Simulation summary

When MgZn4Se5(100) (I-4, No. 82) (9.0 Å slab) is calculated with BEEF-vdW (remark: doubtful: it includes the strain energy of another functional's geometry), the surface formation energy is 0.69 J m-2. We ran r2SCAN meta-GGA on Cd2HgS2Se(100) (Cmc21, No. 36) (12.6 Å slab) and found that its surface formation energy is 0.40 J m-2. When Ca2CrNbO6(010) (P21/c, No. 14) (5.5 Å slab) is calculated with r2SCAN meta-GGA (remark: not the ground state), the surface formation energy is 1.39 J m-2. When the (101) surface of LuPb2 (I4/mmm) (14.5 Å film) is calculated with GGA-PBEsol, the surface formation energy is 0.74 J m-2. When filled beta-Mn-type Mo3Pt2N(001) (5.1 Å slab) is calculated with r2SCAN+SOC (remark: doubtful: it includes the strain energy of another functional's geometry), the surface formation energy is 2.84 J m-2. We ran HSE12s on Y3ScIn4(110) (P4/mmm, No. 123) (10.3 Å slab) (remark: doubtful: it includes the strain energy of another functional's geometry) and found that its surface formation energy is 0.92 J m-2. We ran MACE-MPA-0 (machine-learned potential) on Ru3Rh3Co(11-20) (R3m, No. 160) (4.0 Å slab) and found that its surface formation energy is 2.50 J m-2. We ran r2SCAN+SOC on the (001) surface of ZrTiSi (I4/mmm) (22.0 Å film) and found that its surface formation energy is 1.83 J m-2. When Ti2N(10-11) (P-31m, No. 162) (9.7 Å slab) is calculated with vdW-DF2 (remark: doubtful: it includes the strain energy of another functional's geometry), the surface formation energy is 1.92 J m-2. When Co2PtNi2Al5(101) (P4/mmm, No. 123) (5.5 Å slab) is calculated with HSE06 hybrid DFT (remark: doubtful: it includes the strain energy of another functional's geometry), the surface formation energy is 1.85 J m-2. We ran GGA-PBEsol on Ra2Sn(111) (Fm-3m, No. 225) (14.7 Å slab) and found that its surface formation energy is 0.30 J m-2. We ran EAM (force field) on Pt2Ag3(101) (I4/mmm, No. 139) (11.0 Å slab) and found that its surface formation energy is 1.66 J m-2. We ran HSE06 hybrid DFT on the (100) surface of SrFeRhAs2 (I-4m2) (7.9 Å film) (remark: doubtful: it includes the strain energy of another functional's geometry) and found that its surface formation energy is 0.13 J m-2. We ran HSE06 hybrid DFT on YZnAsO(11-20) (R-3m, No. 166) (5.9 Å slab) and found that its surface formation energy is 0.84 J m-2. We ran PET-OMat-S (machine-learned potential) on SrVZnF6(11-20) (P312, No. 149) (10.8 Å slab) and found that its surface formation energy is 0.58 J m-2. When the (100) surface of Au2Ag (Cmcm) (8.2 Å film) is calculated with WC (remark: doubtful: it includes the strain energy of another functional's geometry), the surface formation energy is 1.31 J m-2. We ran r2SCAN+SOC on Sc2Zr2N3(001) (C2/m, No. 12) (16.3 Å slab) (remark: doubtful: it includes the strain energy of another functional's geometry) and found that its surface formation energy is 2.08 J m-2. When Sr3As2(100) (Immm, No. 71) (9.1 Å slab) is calculated with rev-vdW-DF2 (remark: doubtful: it includes the strain energy of another functional's geometry), the surface formation energy is 0.75 J m-2. When KP(100) (P212121, No. 19) (12.0 Å slab) is calculated with PET-OMAD-S (machine-learned potential), the surface formation energy is 0.41 J m-2. When AgInSn2(110) (P4/mmm, No. 123) (4.7 Å slab) is calculated with GGA-PBEsol, the surface formation energy is 0.55 J m-2. When Pt5Al(110) (P4/mmm, No. 123) (5.9 Å slab) is calculated with MEAM (force field), the surface formation energy is 2.14 J m-2. When YSc2CuAl3Ge2(010) (Amm2, No. 38) (5.9 Å slab) is calculated with r2SCAN meta-GGA, the surface formation energy is 1.25 J m-2. When the (100) surface of ThNiSi (I41md) (8.1 Å film) is calculated with r2SCAN meta-GGA, the surface formation energy is 1.76 J m-2. When RuIr2Co(010) (Cm, No. 8) (4.0 Å slab) is calculated with PET-OMat-S (machine-learned potential), the surface formation energy is 2.77 J m-2.